First-principles data

r2SCAN+U+rVV10 predicts that Ag2NiI4 (Fmm2, orthorhombic) has an enthalpy of formation of -0.20 eV per atom.

r2SCAN meta-GGA gives Ta3NiB3 (Cmcm) an enthalpy of formation of -0.77 eV per atom.

r2SCAN meta-GGA predicts that Sr3AgO4 (P4/mmm, tetragonal) has an enthalpy of formation of -2.23 eV per atom.

r2SCAN+U predicts that Rb5Np2Cl12 (P-1) has an enthalpy of formation of -2.23 eV per atom.

r2SCAN+rVV10 predicts that Na2HgGeBr6 (R3, rhombohedral) has an enthalpy of formation of -1.02 eV per atom.

r2SCAN meta-GGA gives Sc5ZrAg4 (P4/mmm, tetragonal) an enthalpy of formation of -0.20 eV per atom.

r2SCAN+rVV10 predicts that La2ZnSb (Amm2, orthorhombic) has an enthalpy of formation of -0.86 eV per atom.

r2SCAN+U gives NiSeO4 (Pmn2_1, orthorhombic) an enthalpy of formation of -0.93 eV per atom.

r2SCAN meta-GGA predicts that Sr3Pt3Zn (Cmcm, orthorhombic) has an enthalpy of formation of -0.85 eV per atom.

r2SCAN+U predicts that Li5Fe3Sn2O10 (P-1) has an enthalpy of formation of -1.94 eV per atom.

r2SCAN meta-GGA predicts that CaLa2Zn (P4/mmm, tetragonal) has an enthalpy of formation of -0.14 eV per atom.

r2SCAN meta-GGA predicts that Ca2Cu3Ge5 (Ibam, orthorhombic) has an enthalpy of formation of -0.34 eV per atom.

r2SCAN+U gives Li2UCl5 (Pmmn, orthorhombic) an enthalpy of formation of -2.13 eV per atom.

r2SCAN meta-GGA predicts that AgAuTa2S4 (P-3m1, trigonal) has an enthalpy of formation of -0.90 eV per atom.

r2SCAN meta-GGA gives Pd2SnSi (Pmn2_1, orthorhombic) an enthalpy of formation of -0.49 eV per atom.

r2SCAN+U predicts that NaLiMnCl6 (P312, trigonal) has an enthalpy of formation of -1.46 eV per atom.

r2SCAN+rVV10 predicts that C12H14N4O4 (P-1, triclinic) has an enthalpy of formation of -0.10 eV per atom.

r2SCAN+rVV10 gives antiperovskite Pr3InN (Pm-3m, cubic) an enthalpy of formation of -1.03 eV per atom.

r2SCAN+rVV10 predicts that BiTaTe2 (P1) has an enthalpy of formation of -0.24 eV per atom.

r2SCAN+U predicts that PaNpVO6 (P-31c, trigonal) has an enthalpy of formation of -3.36 eV per atom.

r2SCAN meta-GGA predicts that La2MgIn (P4/mmm, tetragonal) has an enthalpy of formation of -0.40 eV per atom.

r2SCAN meta-GGA predicts that AgPaVS4 (Imma) has an enthalpy of formation of -1.34 eV per atom.

r2SCAN meta-GGA predicts that Ca3Mg9Pd2 (Immm, orthorhombic) has an enthalpy of formation of -0.20 eV per atom.

r2SCAN meta-GGA gives AgCu3F7 (P-1) an enthalpy of formation of -1.64 eV per atom.